Computed values

1. trigonal MoWTaP3 (P3m1), neutral W-on-Ta antisite, 24-site supercell: r²SCAN mean outward shift of the defect site's first shell of neighbours -0.028 Å, largest shift of a host atom 0.030 Å
2. monoclinic AlIn2ScN4 (C2/m), neutral Al-on-In antisite, 32-site supercell: GGA-PBEsol mean outward shift of the defect site's first shell of neighbours -0.146 Å, largest shift of a host atom 0.298 Å
3. monoclinic MoW2TaSi8 (P2/m), neutral Si vacancy (next to 1 Mo, 5 Si, 2 Ta and 2 W), 24-site supercell: r²SCAN mean outward shift of the defect site's first shell of neighbours 0.015 Å, largest shift of a host atom 0.087 Å
4. triclinic Hg2Cd4S3Se3 (P1), neutral Cd vacancy (site 4 of 4), 24-site supercell: r²SCAN mean outward shift of the defect site's first shell of neighbours -0.163 Å, largest shift of a host atom 0.221 Å
5. rhombohedral GaInPAs (R3m), neutral P vacancy, 28-site supercell: GGA-PBE mean outward shift of the defect site's first shell of neighbours -0.198 Å, largest shift of a host atom 0.412 Å
6. Hf2ZrTi2N5 (C2/m), neutral N vacancy (next to 2 Hf, 2 Ti and 2 Zr), 30-atom cell: r²SCAN mean outward shift of the defect site's first shell of neighbours 0.033 Å, largest shift of a host atom 0.056 Å
7. trigonal Co3Ti3GeSi2 (P31m), neutral Ti vacancy, 27-site supercell: r²SCAN mean outward shift of the defect site's first shell of neighbours -0.094 Å, largest shift of a host atom 0.388 Å
8. trigonal SiSn (P3m1), neutral Si-on-Sn antisite (next to 4 Sn), 24-site supercell: LDA mean outward shift of the defect site's first shell of neighbours -0.156 Å, largest shift of a host atom 0.213 Å
9. alpha-MgH2 (P42/mnm), neutral Mg vacancy, 48-atom cell: r²SCAN mean outward shift of the defect site's first shell of neighbours 0.054 Å, largest shift of a host atom 0.109 Å
10. cubic Zn4TeSe3 (P-43m), neutral Se-on-Te antisite, 32-site supercell: r²SCAN mean outward shift of the defect site's first shell of neighbours -0.127 Å, largest shift of a host atom 0.127 Å
11. hexagonal BP (P6_3/mmc), neutral P vacancy, 48-site supercell: r²SCAN+rVV10 mean outward shift of the defect site's first shell of neighbours -0.104 Å, largest shift of a host atom 0.104 Å
12. WMoS3Se (P3m1), neutral S vacancy (site 6 of 6), 36-atom cell: PBE+D3(BJ) mean outward shift of the defect site's first shell of neighbours -0.034 Å, largest shift of a host atom 0.034 Å
13. rhombohedral NiCoSi4 (R-3m), neutral Ni-on-Si antisite (10-fold site), 24-site supercell: GGA-PBEsol mean outward shift of the defect site's first shell of neighbours -0.007 Å, largest shift of a host atom 0.060 Å
14. L21 SnFeRu2, neutral Ru vacancy, 32-site supercell: GGA-PBEsol mean outward shift of the defect site's first shell of neighbours -0.087 Å, largest shift of a host atom 0.159 Å
15. trigonal ZnMgSe2 (P3m1), neutral Se vacancy (next to 1 Mg and 3 Zn), 36-site supercell: GGA-PBE mean outward shift of the defect site's first shell of neighbours -0.060 Å, largest shift of a host atom 0.891 Å
16. AlV2C MAX phase (P6_3/mmc), neutral vanadium vacancy, 32-site supercell: r²SCAN mean outward shift of the defect site's first shell of neighbours 0.004 Å, largest shift of a host atom 0.058 Å
17. monoclinic Pd2CoRuSi8 (P2/m), neutral Co-on-Pd antisite (site 1 of 2), 24-site supercell: LDA mean outward shift of the defect site's first shell of neighbours -0.125 Å, largest shift of a host atom 0.147 Å
18. trigonal WHfN2 (P3), neutral W-on-Hf antisite (6-fold site), 36-site supercell: GGA-PBE mean outward shift of the defect site's first shell of neighbours -0.064 Å, largest shift of a host atom 0.067 Å
19. monoclinic Ga2InAs3 (Cm), neutral Ga-on-In antisite, 30-site supercell: LDA mean outward shift of the defect site's first shell of neighbours -0.134 Å, largest shift of a host atom 0.138 Å
20. hexagonal SnSSe (P6_3mc), neutral S-on-Se antisite, +1.6% biaxial strain in the (0001) plane of the ordered structure, 24-atom supercell: PBE+D3(BJ) mean outward shift of the defect site's first shell of neighbours -0.022 Å, largest shift of a host atom 0.030 Å
21. orthorhombic NiFeB2 (Pmn2_1), neutral B vacancy (next to 2 B, 3 Fe and 4 Ni), 32-site supercell: GGA-PBE mean outward shift of the defect site's first shell of neighbours -0.007 Å, largest shift of a host atom 0.059 Å
22. cubic In2PtLi (Fm-3m), neutral Li vacancy, 32-site supercell: GGA-PBE mean outward shift of the defect site's first shell of neighbours -0.089 Å, largest shift of a host atom 0.089 Å
23. trigonal Ag3Ca3As2P (P31m), neutral Ag-on-Ca antisite, 27-site supercell: GGA-PBEsol mean outward shift of the defect site's first shell of neighbours -0.024 Å, largest shift of a host atom 0.091 Å
24. tetragonal Nb2ZrHfO8 (P422), neutral Nb vacancy, 24-site supercell: GGA-PBE mean outward shift of the defect site's first shell of neighbours 0.544 Å, largest shift of a host atom 0.573 Å